Relaxed structures from a DFT study of a Ga vacancy near the interface of pseudomorphic Al0.25Ga0.75N on GaN(0001)

They can include metastable forms and reference structures, such as a clean host or a free molecule. Learned potentials proposed many of the starting structures, and made any amorphous part.

A periodic cell (Al20Ga139N160, charge +2, net moment 1 μB), relaxed in r2SCAN:
319
Lattice="12.7344 0 0 0 11.0283 0 0 0 25.7721" pbc="T T T"
N 0.002 1.841 0.717
N 3.187 1.839 0.672
N 6.37 1.842 0.716
N 9.552 1.839 0.67
N 1.593 4.594 0.717
N 4.78 4.595 0.716
N 7.959 4.594 0.716
N 11.145 4.595 0.715
N 0.001 7.352 0.669
N 3.187 7.354 0.715
N 6.37 7.351 0.669
N 9.552 7.354 0.715
N 1.595 10.109 0.717
N 4.777 10.11 0.714
N 7.963 10.11 0.713
N 11.142 10.109 0.716
Ga 1.598 0.923 1.34
Ga 4.773 0.924 1.34
Ga 7.965 0.923 1.339
Ga 11.139 0.923 1.339
Ga 3.185 3.672 1.341
Ga 9.552 3.671 1.34
Ga 1.587 6.437 1.338
Ga 4.782 6.437 1.34
Ga 7.955 6.437 1.34
Ga 11.149 6.437 1.338
Ga 0 9.185 1.339
Ga 3.185 9.191 1.349
Ga 6.369 9.185 1.336
Ga 9.552 9.191 1.35
Ga 0.001 3.677 1.351
Ga 6.369 3.677 1.354
N 1.587 0.927 3.299
N 4.77 0.928 3.301
N 7.955 0.927 3.3
N 11.136 0.927 3.298
N 3.178 3.682 3.302
N 6.362 3.682 3.311
N 9.545 3.681 3.3
N 12.728 3.682 3.305
N 1.583 6.44 3.297
N 4.772 6.439 3.3
N 7.953 6.439 3.3
N 11.14 6.44 3.296
N 3.178 9.197 3.303
N 6.363 9.195 3.295
N 9.547 9.197 3.304
N 12.729 9.194 3.298
Ga 3.176 1.844 3.93
Ga 6.363 1.844 3.933
Ga 9.547 1.845 3.932
Ga 12.727 1.845 3.932
Ga 1.583 4.603 3.929
Ga 4.769 4.602 3.932
Ga 7.955 4.602 3.932
Ga 11.137 4.603 3.929
Ga 3.175 7.359 3.925
Ga 6.362 7.36 3.927
Ga 9.549 7.359 3.927
Ga 12.727 7.359 3.933
Ga 1.584 10.117 3.927
Ga 4.771 10.115 3.925
Ga 7.954 10.116 3.927
Ga 11.139 10.118 3.929
N 3.17 1.849 5.893
N 6.359 1.851 5.906
N 9.541 1.851 5.894
N 12.72 1.852 5.896
N 1.574 4.607 5.893
N 4.763 4.605 5.903
N 7.947 4.607 5.902
N 11.129 4.607 5.891
N 3.168 7.365 5.887
N 6.356 7.367 5.888
N 9.544 7.364 5.889
N 12.72 7.363 5.893
N 1.578 10.122 5.889
N 4.764 10.121 5.887
N 7.95 10.123 5.889
N 11.133 10.126 5.892
Ga 1.575 0.93 6.517
Ga 4.758 0.927 6.509
Ga 7.957 0.928 6.517
Ga 11.13 0.932 6.527
Ga 3.16 3.686 6.51
Ga 6.356 3.69 6.52
Ga 9.544 3.687 6.516
Ga 12.715 3.69 6.527
Ga 1.576 6.446 6.517
Ga 11.131 6.441 6.524
Ga 4.761 6.454 6.505
Ga 7.95 6.454 6.508
Ga 3.169 9.204 6.513
Ga 6.357 9.207 6.512
Ga 9.543 9.203 6.516
Ga 12.721 9.202 6.518
N 1.57 0.937 8.481
N 4.753 0.932 8.479
N 7.957 0.933 8.492
N 11.12 0.943 8.495
N 3.148 3.69 8.481
N 6.35 3.697 8.529
N 9.536 3.692 8.486
N 12.702 3.695 8.5
N 1.571 6.449 8.481
N 11.126 6.438 8.49
N 4.753 6.461 8.471
N 7.946 6.464 8.47
N 3.164 9.211 8.479
N 6.353 9.213 8.473
N 9.54 9.209 8.478
N 12.716 9.207 8.48
Ga 6.354 1.819 9.062
Ga 3.158 1.85 9.102
Ga 9.539 1.867 9.134
Ga 12.715 1.854 9.117
Ga 1.556 4.617 9.111
Ga 4.719 4.634 9.052
Ga 7.977 4.645 9.073
Ga 11.112 4.61 9.142
Ga 3.155 7.375 9.1
Ga 6.352 7.377 9.098
Ga 9.543 7.375 9.111
Ga 12.712 7.37 9.108
Ga 1.569 10.127 9.105
Ga 4.759 10.119 9.103
Ga 7.949 10.115 9.107
Ga 11.129 10.13 9.112
N 6.338 7.378 11.044
N 6.356 1.845 11.088
N 3.165 1.858 11.069
N 9.525 1.892 11.12
N 12.715 1.859 11.082
N 1.552 4.614 11.081
N 4.725 4.626 11.076
N 7.938 4.65 11.081
N 11.067 4.599 11.134
N 3.156 7.371 11.065
N 9.541 7.371 11.056
N 12.71 7.369 11.069
N 1.57 10.133 11.068
N 4.761 10.137 11.069
N 7.942 10.125 11.07
N 11.129 10.142 11.072
Ga 6.345 3.711 11.289
Ga 1.568 0.936 11.707
Ga 4.744 0.935 11.691
Ga 7.963 0.916 11.7
Ga 11.127 0.943 11.717
Ga 3.133 3.686 11.686
Ga 12.686 3.693 11.709
Ga 1.562 6.458 11.701
Ga 4.758 6.483 11.675
Ga 11.117 6.458 11.716
Ga 3.161 9.216 11.677
Ga 6.35 9.204 11.703
Ga 9.547 9.202 11.694
Ga 12.715 9.209 11.703
Ga 9.457 3.718 11.795
Ga 7.937 6.501 11.767
N 4.787 6.489 13.641
N 7.92 6.63 13.626
N 3.167 9.228 13.631
N 9.584 9.226 13.637
N 8.005 0.913 13.664
N 1.62 0.968 13.671
N 4.751 0.992 13.662
N 11.104 0.975 13.679
N 3.157 3.66 13.658
N 12.659 3.694 13.663
N 1.548 6.469 13.668
N 11.168 6.466 13.675
N -0.001 9.176 13.666
N 6.329 9.197 13.666
N 9.354 3.685 13.923
Al 6.394 7.366 14.247
Al 9.542 1.788 14.339
Al 3.173 1.856 14.289
Ga 12.725 1.856 14.305
Ga 1.507 4.623 14.293
Ga 3.14 7.412 14.284
Ga 9.523 7.355 14.252
Al 12.719 7.376 14.276
Ga 7.974 10.04 14.28
Ga 1.575 10.136 14.29
Ga 4.753 10.103 14.293
Ga 11.15 10.127 14.293
Ga 6.408 1.569 14.383
Ga 11.093 4.658 14.354
Ga 4.486 4.794 14.369
N 8.067 4.002 14.56
N 8.059 4.377 15.956
N 6.379 7.33 16.143
N 3.199 1.831 16.169
N 6.38 1.824 16.243
N 9.585 1.775 16.204
N 1.589 4.571 16.238
N 4.845 4.562 16.2
N 0.021 7.345 16.166
N 3.201 7.379 16.232
N 9.586 7.376 16.219
N 1.637 10.087 16.241
N 4.753 10.08 16.24
N 8.003 10.066 16.233
N 11.134 10.073 16.245
N 0.018 1.868 16.254
N 11.219 4.574 16.278
Ga 7.995 6.422 16.721
Al 6.407 3.632 16.767
Ga 6.383 9.165 16.849
Al 9.573 9.17 16.844
Ga 1.607 0.91 16.864
Ga 4.753 0.894 16.88
Ga 8.009 0.873 16.891
Ga 11.179 0.883 16.88
Ga 3.188 3.643 16.87
Ga 9.652 3.6 16.863
Al 0.036 3.664 16.869
Ga 1.598 6.434 16.86
Ga 11.174 6.44 16.866
Ga 4.807 6.456 16.86
Ga 0.019 9.171 16.86
Al 3.19 9.183 16.854
N 0.028 3.662 18.747
N 6.407 3.668 18.652
N 7.945 6.402 18.702
N 3.201 9.178 18.735
N 9.565 9.173 18.729
N 1.646 0.927 18.808
N 4.761 0.926 18.809
N 8.009 0.918 18.815
N 11.134 0.919 18.82
N 3.212 3.627 18.8
N 9.573 3.618 18.791
N 1.578 6.441 18.804
N 4.823 6.434 18.789
N 11.197 6.441 18.808
N 0.019 9.14 18.807
N 6.384 9.132 18.793
Ga 0.022 1.831 19.433
Al 3.2 1.825 19.425
Ga 6.389 1.839 19.406
Al 9.574 1.817 19.423
Ga 1.608 4.585 19.428
Ga 4.817 4.576 19.399
Ga 7.978 4.575 19.397
Ga 11.175 4.583 19.421
Al 0.019 7.343 19.422
Ga 3.199 7.349 19.422
Al 6.397 7.324 19.381
Ga 9.56 7.334 19.39
Ga 1.614 10.094 19.425
Ga 4.789 10.085 19.423
Ga 7.981 10.08 19.424
Ga 11.153 10.084 19.426
N 3.199 1.83 21.301
N 9.565 1.828 21.299
N 4.832 4.563 21.346
N 7.94 4.564 21.343
N 0.016 7.342 21.302
N 6.391 7.335 21.268
N 9.556 7.375 21.345
N 0.016 1.866 21.377
N 6.382 1.873 21.353
N 1.578 4.567 21.371
N 11.189 4.565 21.366
N 3.202 7.38 21.366
N 1.64 10.081 21.372
N 4.759 10.079 21.367
N 8.004 10.079 21.367
N 11.122 10.076 21.372
Ga 1.614 0.913 21.987
Ga 4.785 0.915 21.978
Ga 7.978 0.914 21.977
Ga 11.149 0.911 21.984
Al 0.015 3.667 21.983
Ga 3.203 3.661 21.979
Al 6.384 3.668 21.975
Ga 9.565 3.659 21.977
Ga 1.6 6.429 21.984
Ga 4.803 6.426 21.968
Ga 7.966 6.423 21.973
Ga 11.159 6.429 21.974
Ga 0.014 9.173 21.984
Al 3.198 9.181 21.982
Ga 6.382 9.164 21.973
Al 9.562 9.175 21.975
N 1.637 0.935 23.935
N 4.752 0.935 23.928
N 8 0.934 23.927
N 11.115 0.934 23.933
N 3.196 3.633 23.929
N 9.557 3.632 23.927
N 0.009 3.672 23.87
N 6.377 3.672 23.862
N 1.566 6.449 23.932
N 4.821 6.447 23.92
N 7.932 6.446 23.923
N 11.184 6.449 23.925
N 0.009 9.146 23.933
N 6.375 9.141 23.924
N 3.193 9.185 23.868
N 9.558 9.182 23.863
Ga 0.007 1.838 24.539
Al 3.193 1.835 24.546
Ga 6.376 1.839 24.537
Al 9.557 1.834 24.545
Ga 1.597 4.589 24.538
Ga 4.79 4.589 24.537
Ga 7.963 4.588 24.538
Ga 11.154 4.59 24.536
Al 0.007 7.348 24.544
Al 6.375 7.346 24.543
Ga 3.194 7.351 24.535
Ga 9.557 7.351 24.536
Ga 1.604 10.102 24.54
Ga 4.781 10.102 24.535
Ga 7.97 10.101 24.533
Ga 11.145 10.101 24.537

A periodic cell (Al20Ga139N160, charge +1), relaxed in r2SCAN:
319
Lattice="12.7344 0 0 0 11.0283 0 0 0 25.7721" pbc="T T T"
N 3.184 1.84 0.664
N 6.367 1.842 0.71
N 9.549 1.84 0.666
N 12.733 1.842 0.712
N 1.59 4.595 0.711
N 4.778 4.596 0.71
N 7.957 4.596 0.712
N 11.143 4.596 0.713
N -0.001 7.353 0.668
N 3.185 7.355 0.711
N 6.368 7.354 0.665
N 9.55 7.356 0.713
N 1.593 10.11 0.713
N 4.775 10.11 0.709
N 7.96 10.111 0.71
N 11.139 10.111 0.714
Ga 1.596 0.924 1.338
Ga 4.77 0.923 1.338
Ga 7.963 0.923 1.34
Ga 11.135 0.924 1.34
Ga 3.183 3.671 1.338
Ga 9.549 3.671 1.341
Ga 1.586 6.437 1.338
Ga 4.781 6.437 1.339
Ga 7.953 6.438 1.34
Ga 11.146 6.437 1.341
Ga 3.184 9.191 1.349
Ga 6.367 9.185 1.339
Ga 12.732 9.186 1.339
Ga 6.366 3.677 1.351
Ga 12.732 3.678 1.351
Ga 9.549 9.192 1.353
N 1.583 0.918 3.297
N 4.765 0.916 3.297
N 7.953 0.916 3.3
N 11.13 0.918 3.3
N 3.174 3.671 3.297
N 6.358 3.672 3.306
N 9.541 3.671 3.3
N 12.723 3.674 3.307
N 1.581 6.432 3.299
N 4.771 6.431 3.298
N 7.949 6.431 3.3
N 11.134 6.431 3.301
N 3.176 9.187 3.304
N 6.361 9.184 3.299
N 9.541 9.186 3.309
N 12.724 9.185 3.299
Ga 3.174 1.834 3.936
Ga 6.358 1.832 3.935
Ga 9.54 1.836 3.943
Ga 12.723 1.834 3.936
Ga 1.581 4.592 3.934
Ga 4.765 4.592 3.934
Ga 7.95 4.592 3.937
Ga 11.13 4.593 3.939
Ga 3.176 7.347 3.934
Ga 6.36 7.347 3.941
Ga 9.541 7.347 3.94
Ga 12.724 7.349 3.94
Ga 1.582 10.106 3.931
Ga 4.769 10.105 3.934
Ga 7.949 10.106 3.94
Ga 11.133 10.107 3.938
N 3.167 1.829 5.894
N 6.352 1.828 5.896
N 9.531 1.835 5.904
N 12.713 1.831 5.897
N 1.571 4.587 5.895
N 4.757 4.588 5.895
N 7.94 4.587 5.899
N 11.119 4.589 5.902
N 3.171 7.341 5.895
N 6.356 7.341 5.902
N 9.533 7.342 5.904
N 12.715 7.345 5.9
N 1.575 10.101 5.891
N 4.764 10.098 5.895
N 7.944 10.102 5.904
N 11.123 10.104 5.901
Ga 1.571 0.911 6.523
Ga 4.758 0.908 6.525
Ga 7.942 0.912 6.538
Ga 11.12 0.914 6.536
Ga 3.163 3.668 6.525
Ga 6.347 3.666 6.525
Ga 9.527 3.672 6.541
Ga 12.71 3.67 6.532
Ga 1.575 6.426 6.525
Ga 4.762 6.424 6.533
Ga 7.943 6.419 6.541
Ga 11.123 6.425 6.539
Ga 3.167 9.181 6.524
Ga 6.353 9.178 6.534
Ga 9.534 9.179 6.538
Ga 12.716 9.185 6.528
N 1.56 0.908 8.481
N 4.751 0.9 8.486
N 7.937 0.912 8.505
N 11.106 0.915 8.502
N 3.153 3.664 8.485
N 6.334 3.658 8.487
N 9.51 3.674 8.51
N 12.694 3.67 8.498
N 1.57 6.424 8.484
N 4.763 6.418 8.5
N 7.94 6.404 8.51
N 11.116 6.422 8.506
N 3.163 9.176 8.485
N 6.353 9.166 8.499
N 9.528 9.17 8.506
N 12.709 9.184 8.488
Ga 3.154 1.821 9.106
Ga 6.334 1.826 9.122
Ga 9.522 1.843 9.143
Ga 12.706 1.828 9.121
Ga 1.56 4.586 9.114
Ga 4.747 4.574 9.12
Ga 7.906 4.567 9.147
Ga 11.102 4.586 9.142
Ga 3.165 7.337 9.115
Ga 6.359 7.329 9.139
Ga 9.522 7.331 9.145
Ga 12.715 7.346 9.116
Ga 1.57 10.098 9.114
Ga 4.758 10.088 9.116
Ga 7.937 10.099 9.127
Ga 11.119 10.103 9.127
N 3.148 1.813 11.059
N 6.321 1.81 11.086
N 12.698 1.829 11.082
N 9.51 1.873 11.123
N 7.85 4.538 11.139
N 1.544 4.586 11.073
N 4.726 4.566 11.084
N 11.072 4.588 11.122
N 3.173 7.327 11.075
N 6.381 7.307 11.118
N 9.509 7.315 11.125
N 12.717 7.351 11.073
N 1.573 10.096 11.074
N 4.767 10.07 11.075
N 7.937 10.102 11.089
N 11.114 10.111 11.091
Ga 1.557 0.905 11.706
Ga 4.728 0.878 11.696
Ga 7.925 0.914 11.71
Ga 11.101 0.929 11.723
Ga 3.125 3.648 11.694
Ga 12.687 3.668 11.706
Ga 1.573 6.424 11.707
Ga 4.761 6.406 11.705
Ga 11.138 6.437 11.725
Ga 3.165 9.167 11.697
Ga 6.36 9.156 11.719
Ga 9.525 9.177 11.71
Ga 12.714 9.19 11.713
Ga 6.258 3.613 11.82
Ga 9.458 3.712 11.771
Ga 7.946 6.344 11.77
N 3.136 3.607 13.65
N 3.188 9.156 13.646
N 1.581 0.928 13.666
N 4.703 0.886 13.653
N 7.931 0.986 13.669
N 11.033 1.009 13.684
N 12.682 3.688 13.655
N 1.571 6.449 13.668
N 4.846 6.369 13.662
N 11.218 6.49 13.679
N 6.401 9.066 13.68
N 9.528 9.184 13.659
N 12.719 9.184 13.673
N 9.363 3.896 13.843
N 8.06 6.179 13.84
Ga 6.278 1.913 14.197
Ga 4.807 4.475 14.194
Al 3.149 1.809 14.257
Ga 12.704 1.849 14.294
Al 9.457 1.909 14.309
Ga 1.575 4.595 14.284
Ga 11.15 4.673 14.328
Al 6.395 7.244 14.305
Ga 3.209 7.314 14.282
Al 0.033 7.385 14.281
Ga 9.618 7.351 14.327
Ga 1.596 10.104 14.286
Ga 4.788 10.061 14.281
Ga 7.94 10.119 14.291
Ga 11.12 10.144 14.289
N 8.113 4.691 14.36
N 8.049 4.652 15.942
N 3.192 1.839 16.146
N 0.011 1.89 16.243
N 6.379 1.907 16.162
N 9.555 1.869 16.174
N 1.591 4.587 16.235
N 4.847 4.572 16.159
N 0.036 7.376 16.17
N 3.216 7.388 16.23
N 6.398 7.35 16.17
N 1.644 10.099 16.237
N 4.768 10.095 16.23
N 8.002 10.112 16.236
N 11.128 10.122 16.238
N 11.23 4.617 16.261
N 9.608 7.43 16.259
Al 6.414 3.702 16.717
Ga 1.61 0.929 16.845
Ga 4.783 0.937 16.814
Ga 7.963 0.946 16.825
Ga 3.216 3.669 16.816
Ga 9.614 3.703 16.801
Ga 1.615 6.447 16.848
Ga 4.805 6.428 16.823
Ga 8.012 6.481 16.8
Al 3.205 9.195 16.836
Ga 6.384 9.192 16.843
Ga 11.15 0.946 16.85
Al 0.04 3.688 16.852
Ga 11.199 6.472 16.875
Ga 0.019 9.206 16.851
Al 9.573 9.229 16.851
N 6.426 3.71 18.625
N 0.027 3.689 18.735
N 3.205 9.201 18.724
N 9.567 9.212 18.733
N 1.644 0.95 18.795
N 4.769 0.957 18.769
N 8.004 0.957 18.775
N 11.125 0.957 18.798
N 3.219 3.65 18.772
N 9.566 3.666 18.752
N 1.582 6.465 18.799
N 4.832 6.456 18.773
N 7.955 6.454 18.751
N 11.203 6.472 18.814
N 0.017 9.169 18.802
N 6.388 9.161 18.791
Ga 0.02 1.856 19.411
Al 3.207 1.851 19.391
Ga 6.389 1.876 19.371
Al 9.563 1.859 19.385
Ga 1.618 4.604 19.405
Ga 4.821 4.598 19.372
Ga 7.98 4.609 19.394
Ga 11.173 4.607 19.403
Al 0.028 7.37 19.416
Ga 3.21 7.368 19.402
Al 6.39 7.357 19.382
Ga 9.572 7.377 19.402
Ga 1.619 10.118 19.409
Ga 4.791 10.121 19.398
Ga 7.978 10.125 19.404
Ga 11.155 10.124 19.415
N 3.2 1.848 21.279
N 6.381 1.897 21.331
N 9.562 1.855 21.274
N 4.833 4.582 21.332
N 7.941 4.587 21.343
N 0.018 7.364 21.299
N 6.387 7.359 21.271
N 0.015 1.885 21.363
N 1.579 4.585 21.358
N 11.189 4.585 21.355
N 3.205 7.398 21.356
N 9.562 7.401 21.355
N 1.641 10.1 21.362
N 4.758 10.103 21.352
N 8.004 10.106 21.356
N 11.123 10.102 21.365
Ga 1.615 0.933 21.969
Ga 4.786 0.936 21.959
Ga 7.976 0.94 21.959
Ga 11.146 0.936 21.968
Al 0.016 3.686 21.968
Ga 3.205 3.677 21.96
Al 6.383 3.687 21.962
Ga 9.564 3.679 21.968
Ga 1.604 6.446 21.971
Ga 4.802 6.442 21.958
Ga 7.966 6.447 21.967
Ga 11.163 6.448 21.968
Ga 0.015 9.195 21.975
Al 3.2 9.2 21.967
Ga 6.381 9.191 21.961
Al 9.562 9.202 21.969
N 1.635 0.946 23.924
N 4.751 0.946 23.916
N 7.999 0.948 23.916
N 11.112 0.947 23.923
N 3.195 3.642 23.917
N 9.557 3.643 23.921
N 0.008 3.684 23.86
N 6.376 3.683 23.854
N 1.566 6.459 23.925
N 4.82 6.457 23.915
N 7.932 6.458 23.92
N 11.184 6.46 23.923
N 0.007 9.158 23.929
N 3.192 9.196 23.859
N 6.375 9.154 23.917
N 9.557 9.196 23.86
Ga 0.006 1.849 24.53
Al 3.192 1.844 24.536
Ga 6.374 1.849 24.529
Al 9.555 1.844 24.539
Ga 1.597 4.598 24.529
Ga 4.788 4.598 24.529
Ga 7.962 4.599 24.531
Ga 11.153 4.599 24.531
Al 0.007 7.358 24.54
Ga 3.193 7.362 24.529
Al 6.374 7.357 24.537
Ga 9.557 7.363 24.532
Ga 1.604 10.113 24.532
Ga 4.78 10.113 24.527
Ga 7.968 10.114 24.527
Ga 11.144 10.114 24.532

A periodic cell (Al20Ga139N160, charge +1, net moment 2 μB), relaxed in r2SCAN:
319
Lattice="12.7344 0 0 0 11.0283 0 0 0 25.7721" pbc="T T T"
N -0.001 1.84 0.716
N 3.183 1.838 0.671
N 6.367 1.84 0.716
N 9.55 1.839 0.671
N 1.589 4.594 0.716
N 4.777 4.594 0.716
N 7.957 4.594 0.716
N 11.143 4.594 0.716
N -0.001 7.352 0.671
N 3.183 7.354 0.716
N 6.367 7.352 0.671
N 9.55 7.354 0.716
N 1.593 10.109 0.716
N 4.773 10.109 0.716
N 7.96 10.109 0.717
N 11.14 10.109 0.716
Ga 1.596 0.922 1.34
Ga 4.769 0.922 1.34
Ga 7.963 0.923 1.34
Ga 11.137 0.922 1.34
Ga 3.183 3.67 1.34
Ga 9.55 3.67 1.341
Ga 1.586 6.436 1.34
Ga 4.78 6.436 1.341
Ga 7.953 6.436 1.341
Ga 11.147 6.436 1.34
Ga -0.001 9.185 1.34
Ga 6.366 9.184 1.34
Ga -0.001 3.676 1.352
Ga 6.366 3.676 1.352
Ga 3.183 9.191 1.352
Ga 9.55 9.19 1.351
N 1.593 0.92 3.295
N 4.773 0.92 3.296
N 7.96 0.92 3.296
N 11.14 0.92 3.296
N -0.001 3.676 3.303
N 3.183 3.674 3.296
N 6.367 3.676 3.304
N 9.55 3.674 3.297
N 1.589 6.435 3.295
N 4.777 6.434 3.296
N 7.957 6.434 3.297
N 11.144 6.435 3.296
N 0 9.189 3.295
N 3.183 9.191 3.303
N 6.366 9.188 3.296
N 9.55 9.19 3.303
Ga 0 1.837 3.929
Ga 3.183 1.838 3.933
Ga 6.366 1.837 3.93
Ga 9.551 1.838 3.933
Ga 1.592 4.596 3.929
Ga 4.774 4.596 3.93
Ga 7.959 4.596 3.93
Ga 11.142 4.596 3.929
Ga 0 7.353 3.932
Ga 3.183 7.352 3.929
Ga 6.367 7.353 3.933
Ga 9.55 7.352 3.929
Ga 1.591 10.11 3.93
Ga 4.775 10.11 3.929
Ga 7.958 10.11 3.928
Ga 11.143 10.11 3.929
N 0.001 1.838 5.886
N 3.183 1.838 5.889
N 6.367 1.838 5.888
N 9.551 1.838 5.89
N 1.592 4.596 5.886
N 4.775 4.595 5.888
N 7.959 4.595 5.889
N 11.143 4.595 5.887
N 0.001 7.353 5.888
N 3.183 7.353 5.886
N 6.367 7.353 5.89
N 9.55 7.352 5.887
N 1.592 10.11 5.887
N 4.775 10.11 5.887
N 7.959 10.109 5.886
N 11.143 10.109 5.886
Ga 1.591 0.919 6.52
Ga 4.774 0.918 6.517
Ga 7.959 0.918 6.515
Ga 11.145 0.918 6.517
Ga 0.002 3.676 6.516
Ga 3.182 3.676 6.517
Ga 6.366 3.676 6.517
Ga 9.552 3.676 6.516
Ga 1.592 6.434 6.518
Ga 4.773 6.434 6.515
Ga 7.959 6.434 6.516
Ga 11.144 6.434 6.514
Ga 0.001 9.191 6.519
Ga 3.183 9.191 6.519
Ga 6.367 9.192 6.517
Ga 9.551 9.192 6.516
N 1.592 0.92 8.478
N 4.774 0.919 8.476
N 7.959 0.916 8.473
N 11.145 0.918 8.475
N 0.003 3.675 8.477
N 3.182 3.676 8.476
N 6.367 3.676 8.483
N 9.552 3.676 8.479
N 1.592 6.434 8.477
N 4.772 6.435 8.473
N 7.959 6.433 8.48
N 11.145 6.435 8.472
N 0.001 9.191 8.477
N 3.183 9.191 8.48
N 6.367 9.192 8.476
N 9.551 9.192 8.477
Ga 0.001 1.837 9.109
Ga 3.183 1.839 9.107
Ga 6.367 1.831 9.1
Ga 9.552 1.831 9.096
Ga 1.593 4.597 9.107
Ga 4.769 4.599 9.099
Ga 7.961 4.595 9.094
Ga 11.148 4.599 9.098
Ga 0.002 7.354 9.105
Ga 3.182 7.353 9.108
Ga 6.362 7.355 9.097
Ga 9.556 7.354 9.098
Ga 1.591 10.111 9.109
Ga 4.775 10.11 9.108
Ga 7.958 10.108 9.108
Ga 11.146 10.109 9.107
N -0.001 1.837 11.07
N 3.185 1.84 11.066
N 6.371 1.83 11.061
N 9.55 1.83 11.054
N 1.595 4.598 11.069
N 4.77 4.602 11.06
N 7.964 4.597 11.082
N 11.147 4.602 11.057
N 0.002 7.354 11.064
N 3.183 7.352 11.07
N 6.362 7.353 11.055
N 9.557 7.35 11.059
N 1.59 10.113 11.07
N 4.777 10.111 11.069
N 7.957 10.107 11.071
N 11.146 10.109 11.069
Ga 1.594 0.922 11.705
Ga 4.774 0.92 11.7
Ga 7.962 0.916 11.699
Ga 11.143 0.917 11.7
Ga 0.002 3.677 11.688
Ga 3.183 3.676 11.7
Ga 6.366 3.676 11.652
Ga 9.558 3.672 11.663
Ga 1.59 6.435 11.702
Ga 4.773 6.436 11.7
Ga 7.959 6.438 11.666
Ga 11.149 6.436 11.696
Ga 0.003 9.19 11.702
Ga 3.181 9.192 11.692
Ga 6.364 9.188 11.7
Ga 9.553 9.189 11.688
N 9.769 3.514 13.587
N 6.165 3.561 13.573
N 0.009 3.675 13.641
N 7.927 6.691 13.593
N 3.179 9.193 13.643
N 9.555 9.194 13.643
N 1.624 0.94 13.668
N 4.741 0.934 13.667
N 7.99 0.924 13.669
N 11.121 0.923 13.666
N 3.174 3.643 13.666
N 1.559 6.452 13.667
N 4.794 6.456 13.669
N 11.182 6.455 13.666
N 0.005 9.154 13.667
N 6.357 9.163 13.667
Ga 0.004 1.837 14.287
Al 3.181 1.841 14.275
Ga 6.378 1.791 14.311
Al 9.552 1.773 14.297
Ga 1.59 4.603 14.29
Ga 4.736 4.628 14.31
Ga 11.18 4.624 14.305
Al 0.009 7.358 14.275
Ga 3.168 7.361 14.29
Al 6.31 7.378 14.299
Ga 9.595 7.364 14.307
Ga 1.591 10.114 14.287
Ga 4.76 10.11 14.29
Ga 7.957 10.094 14.29
Ga 11.156 10.1 14.29
N 3.181 1.839 16.168
N 9.547 1.827 16.174
N 6.363 1.862 16.249
N 12.732 1.875 16.242
N 1.557 4.58 16.243
N 4.793 4.581 16.249
N 11.179 4.582 16.246
N 3.18 7.388 16.244
N 6.355 7.355 16.177
N 9.557 7.392 16.248
N 12.732 7.352 16.168
N 1.621 10.092 16.242
N 4.739 10.089 16.244
N 7.988 10.089 16.245
N 11.113 10.09 16.243
N 7.924 4.579 16.477
Ga 1.595 0.921 16.853
Ga 4.755 0.915 16.859
Ga 7.963 0.916 16.868
Ga 11.145 0.916 16.859
Al 6.314 3.647 16.86
Ga 9.587 3.647 16.853
Al 0.005 3.674 16.852
Ga 3.168 3.665 16.859
Ga 1.583 6.438 16.857
Ga 4.771 6.439 16.869
Ga 11.154 6.44 16.866
Ga 7.951 6.482 16.858
Ga 0.002 9.182 16.856
Al 3.177 9.19 16.851
Ga 6.361 9.192 16.861
Al 9.553 9.198 16.854
N 6.357 3.672 18.745
N 12.733 3.676 18.738
N 3.181 9.19 18.738
N 9.55 9.191 18.739
N 1.623 0.939 18.805
N 4.739 0.937 18.808
N 7.99 0.936 18.813
N 11.109 0.937 18.807
N 3.18 3.638 18.808
N 9.554 3.635 18.81
N 1.556 6.452 18.808
N 4.804 6.453 18.814
N 7.924 6.46 18.813
N 11.175 6.453 18.812
N 6.364 9.154 18.809
N 12.733 9.152 18.807
Ga 0 1.845 19.42
Al 3.18 1.838 19.418
Ga 6.364 1.836 19.426
Al 9.551 1.832 19.42
Ga 1.583 4.593 19.421
Ga 4.771 4.595 19.426
Ga 7.951 4.592 19.416
Ga 11.152 4.593 19.423
Al 0.001 7.354 19.419
Ga 3.178 7.362 19.422
Al 6.36 7.356 19.422
Ga 9.554 7.363 19.425
Ga 1.595 10.107 19.419
Ga 4.764 10.105 19.422
Ga 7.963 10.103 19.424
Ga 11.137 10.105 19.421
N 3.182 1.838 21.302
N 9.55 1.838 21.302
N -0.001 7.353 21.303
N 6.365 7.353 21.304
N 6.365 1.875 21.373
N 12.733 1.876 21.371
N 1.557 4.576 21.372
N 4.806 4.577 21.374
N 7.924 4.576 21.367
N 11.174 4.576 21.372
N 3.182 7.391 21.373
N 9.55 7.391 21.373
N 1.623 10.091 21.371
N 4.741 10.09 21.373
N 7.99 10.09 21.373
N 11.108 10.09 21.372
Ga 1.597 0.923 21.981
Ga 4.765 0.923 21.983
Ga 7.965 0.923 21.983
Ga 11.136 0.923 21.981
Al -0.001 3.676 21.982
Ga 3.18 3.668 21.983
Al 6.366 3.676 21.981
Ga 9.549 3.668 21.981
Ga 1.583 6.437 21.982
Ga 4.779 6.438 21.983
Ga 7.951 6.437 21.981
Ga 11.149 6.438 21.982
Ga -0.001 9.183 21.981
Al 3.181 9.191 21.982
Ga 6.365 9.183 21.983
Al 9.55 9.191 21.983
N 1.625 0.94 23.933
N 4.739 0.939 23.933
N 7.993 0.94 23.933
N 11.107 0.939 23.933
N 3.182 3.636 23.933
N 9.549 3.636 23.932
N 6.366 3.676 23.869
N 12.733 3.676 23.87
N 1.556 6.453 23.934
N 4.809 6.454 23.934
N 7.923 6.453 23.933
N 11.176 6.453 23.933
N 3.182 9.191 23.87
N 6.366 9.15 23.934
N 9.55 9.19 23.871
N 12.733 9.15 23.933
Ga -0.001 1.843 24.538
Al 3.182 1.838 24.547
Ga 6.366 1.843 24.538
Al 9.55 1.838 24.547
Ga 1.587 4.593 24.538
Ga 4.778 4.593 24.538
Ga 7.954 4.593 24.539
Ga 11.145 4.593 24.538
Al -0.001 7.353 24.547
Ga 3.182 7.357 24.538
Al 6.366 7.352 24.547
Ga 9.55 7.357 24.538
Ga 1.594 10.107 24.538
Ga 4.77 10.107 24.539
Ga 7.962 10.107 24.539
Ga 11.138 10.107 24.538
